Crystal, Case, Method, Remark, Result
amorphous HfO2 with 6.7 OH per nm², "surface O atom (bonded to 2 H and Hf; donating 2 H bonds to O; 2.9 Å below the adsorbate-free surface's top heavy atom) beside reacted BuPO3H2 (split into C4H10O3P (on Hf) and H (on O)), coverage 0.42 per nm²", r2SCAN+rVV10, "one small patch, and a learned potential made the glass; other products may be lower", shortest bond length O-H 0.98 Å; longest bond length O-H 0.99 Å; bond length O-Hf 2.28 Å; shortest hydrogen-bond length from H to its acceptor (donated to O) 1.67 Å
hexagonal La2O3(0001) hydroxylated to 10.0 OH groups/nm², "surface O atom (bonded to 2 H and 2 La; donating 2 H bonds to O; 0.3 Å above the adsorbate-free surface's top heavy atom) beside reacted acetic acid (split into C2H3O2 (on La) and H (on O)), at a coverage of 0.83/nm²", r2SCAN+rVV10, "one of several forms of this termination; the surface is metastable, as it has a lower form; other products may be lower", shortest bond length O-H 0.98 Å; longest bond length O-H 1.01 Å; shortest bond length O-La 2.61 Å; longest bond length O-La 3.08 Å; shortest hydrogen-bond length from H to its acceptor (donated to O) 1.56 Å
"OH/H-terminated AlN(10-10) (one OH on each top-layer Al, one H on each top-layer N)", "surface O atom (bonded to 2 H and Al; donating an H bond to Cl, donating an H bond to O; level with the adsorbate-free surface's top heavy atom) beside intact adsorbed BCl3, at a coverage of 1.08/nm²", r2SCAN+rVV10, "the surface is metastable, as it has a lower form; a bond of the surface opens", shortest bond length O-H 1.01 Å; longest bond length O-H 1.02 Å; bond length O-Al 1.82 Å; hydrogen-bond length from H to its acceptor (donated to Cl) 1.96 Å; hydrogen-bond length from H to its acceptor (donated to O) 1.57 Å
(010) β-Ga2O3 hydroxylated to 5.8 bridging and 5.8 terminal OH/nm², "surface O atom (bonded to 2 H and Ga; donating an H bond to Br; 0.2 Å below the adsorbate-free surface's top heavy atom) beside reacted HBr (split into Br (on Ga) and H (on O)), at a coverage of 0.73/nm²", r2SCAN+rVV10, other products may be lower, shortest bond length O-H 0.97 Å; longest bond length O-H 0.99 Å; bond length O-Ga 2.04 Å; hydrogen-bond length from H to its acceptor (donated to Br) 2.32 Å